DFT results

Within GGA-PBEsol, a neutral Cl vacancy in Rb2SbCl6 (Fm-3m) (36 atoms/cell) is found to have an electronic DOS in a window of about ±0.4 eV centered on the Fermi energy of 0.208 states/eV per atom.
Within PET-OMAD-S (machine-learned potential), a neutral In vacancy in L12 In3Y (supercell size: 32 atoms, chemical potential limit: In-rich) is found to have a formation energy E_f of 1.00 eV.
Within GGA-PBEsol, HfTi3O8 (Cm) is found to have a calculated maximum gap around the Fermi energy of 2.275 eV and a calculated energy gap between occupied and unoccupied states of 2.275 eV.
ordered In0.5Ga0.5Bi (P-4m2) was studied in GGA-PBEsol, where its a equals 4.784 Å, its cell parameter along the c axis equals 4.793 Å, its crystallographic density Dx equals 9.122 g/cm3, its avg. NN distance rNN equals 3.063 Å and its shortest nearest-neighbor distance equals 3.063 Å.
A neutral Ge vacancy (site 3 of 3) in Si2CGe (Cm) (36-atom cell, from the pure elements) was studied in SevenNet-l3i5 (machine-learned potential) (remark: doubtful: it relaxed to a cell whose proportions differ from the given one's by over 8%), where its formation energy E_f equals 0.75 eV.
BST50 (BaSrTi2O6) (I4mm) was studied in SevenNet-0 (machine-learned potential) (remark: doubtful: the cell and its end members may not have kept one structure), where its mixing energy relative to BaTiO3 and SrTiO3 in the P4mm structure equals 9.230 meV per atom.
Within PET-OMat-S (machine-learned potential), an Au dopant on an Ag site in In2AgNa3 (Fd-3m) (substituted fraction x = 1/4) is found to have a substitution energy E_sub of -0.56 eV.
TiMoC2 (P-6m2) was studied in GGA-PBEsol, where its a equals 3.569 Å, its cell parameter along the c axis equals 4.235 Å, its crystallographic density Dx equals 5.966 g/cm3, its avg. NN distance rNN equals 2.060 Å and its shortest nearest-neighbor distance equals 2.060 Å.
the CaF2-type nickel disilicide(111) surface (18.9 Å thick film) was studied in LDA, where its electronic DOS in a window of about ±0.2 eV centered on the Fermi energy equals 0.325 states/eV per atom.
An ultrathin sheet of ordered SnSe1.25S0.75 was studied in GGA-PBE, where its avg. NN distance rNN equals 2.663 Å, its thickness between the outermost atoms equals 3.241 Å, its a equals 7.614 Å, its b lattice parameter equals 13.17 Å, its mean bond length at the Se site for 3-fold coordination equals 2.730 Å and its mean bond length at the S site for 3-fold coordination equals 2.623 Å.
the BiLi5(10-10) surface (R32) (4.5 Å thick film) was studied in GGA-PBE, where its surface energy γ equals 0.45 J/m2.
Within PW91, V2TiHfO8 (Pm) is found to have a calculated electronic band gap of 0.00 eV.